Calculated properties

amorphous InGaZnO4 of low density (4.75 g/cm³), O atom (bonded to 1 In, 1 Ga and 1 Zn; 2.58 Å from the defect) at an O vacancy holding one H (charge -1; as H on metal; the missing O was bonded to 1 In, 1 Ga and 1 Zn; nearest metals In at 1.7 Å, Zn at 1.8 Å, Ga at 2.3 Å, In at 3.7 Å and In at 4.2 Å); r²SCAN (remark: such values missed their lab check; a learned potential made the glass; metals trap two of the electrons, and in HSE06 such forms are almost never as stable as charge +1); ¹⁷O quadrupolar coupling constant C_Q: 5.82 MHz; quadrupolar asymmetry parameter ηQ: 0.14
free pair of neutral potassium and rhenium atoms, state: lowest found, energy reference: free atoms; scalar-relativistic r2SCAN (remark: not checked against measurements; lacks spin-orbit coupling, which matters here); energy relative to the separated atoms at R = 2.8 Å: -0.362 eV
removal of one chlorine atom from an isolated CClBr₂ molecule to leave CBr₂; PBE0-D3(BJ)//ωB97X-D3(BJ) (remark: not checked against measurements); bond dissociation energy at 0 K: 3.17 eV
bare MgO(100), top Mg atom (originally bonded to 5 O) carrying 1 OCH3 (the surface has 1 H on its O atoms), 1.41 nm² cell; r2SCAN+rVV10 (remark: a state may be metastable); q_Bader(Mg): 1.76 e; net Bader charge of all ligands: -0.91 e; Δz of the Mg atom (positive outward): 0.30 Å; shortest bond length between the Mg atom and the surface: 2.14 Å; number of surface atoms still bonded to the Mg atom: 5
H_i defect in amorphous In-Ga oxide, cation ratio In:Ga = 1:2, model 4 (180 atoms/cell), Fermi level at EC, reservoir ½H₂; HSE (remark: a learned potential made the glass; not checked against measurements; includes a lasting rearrangement of the glass); defect formation energy at the lowest-energy site (q = -1, OH beside two trapped electrons): -0.01 eV
short-circuited W(110)/Hf₀.₅Zr₀.₅O₂(001)/W(110) capacitor with a polar Pca2_1 film, 8 cation planes thick, ordered alloy, bcc W strained to fit the film, abrupt single-domain model, polarization counted from cubic fluorite, with 1/2 O removed and 1/2 F added for each outermost cation at its top interface; r2SCAN+rVV10 (remark: not checked against measurements; such voltages were far off in lab checks, mostly with the wrong sign); built-in voltage (ΦBn,top − ΦBn,bottom)/q at D = 0: -0.18 V
amorphous Si₂N₂O surface terminated with 1.7 NH₂, 3.4 OH and 3.4 NH groups per nm², reaction N-H* + RuO4 → N-RuO3(OH)*, 1.18 nm² of surface per supercell; rev-vdW-DF2//r2SCAN+rVV10 (remark: not checked against measurements; its edge-sharing tetrahedra may be unusually reactive; one patch of a glass that a learned potential made; the slab has a lower form); ΔE, separated reactants → adsorbed products: 0.38 eV
free pair of neutral molybdenum and ruthenium atoms, state: lowest found, energy reference: free atoms; scalar-relativistic LDA (remark: not checked against measurements); energy relative to the separated atoms at R = 1.3 Å: 31.67 eV; energy relative to the separated atoms at R = 1.4 Å: 15.10 eV; energy relative to the separated atoms at R = 1.5 Å: 5.100 eV; energy relative to the separated atoms at R = 1.6 Å: -0.717 eV; energy relative to the separated atoms at R = 1.8 Å: -5.479 eV; energy relative to the separated atoms at R = 2 Å: -6.031 eV
interstitial Ge in amorphous Al₂O₃, charge state +3, EF at midgap, averaged over the lowest-energy site of each cell; r²SCAN (remark: not checked against measurements; a learned potential made the glass); dissolution energy relative to bulk Ge: 3.41 eV; E_sol (ref. free Ge atom): -0.47 eV
gas-phase dissociative electron attachment e⁻ + 2-C5F8 → CF3CF2CCCF2⁻ + F, parent molecule: octafluoro-2-pentyne; r2SCAN-D4//ωB97X-D3(BJ) (remark: not checked against measurements); thermodynamic threshold (T = 0 K): 2.44 eV
ion-pair production in the gas phase (e + SbH₂Cl → SbHCl⁺ + H⁻ + e); ωB97M-V//ωB97X-D3(BJ) (remark: not checked against measurements); thermodynamic threshold (T = 0 K): 10.38 eV
Cu3P (space group P63cm), r2SCAN structure; LAK + Boltzmann transport with a constant mean free path (remark: the same calculation in r2SCAN missed its lab check; a component's sign depends on the scattering that is assumed); weak-field ordinary Hall coefficient at 295 K with the magnetic field along the a axis: 30.9 ×10⁻¹⁰ m³/C; RH (ordinary, B → 0, B ∥ c, T = 295 K, negative if electron-like): 117 ×10⁻¹⁰ m³/C; low-field ordinary Hall constant at 295 K, averaged over field directions (positive if hole-like): 59.7 ×10⁻¹⁰ m³/C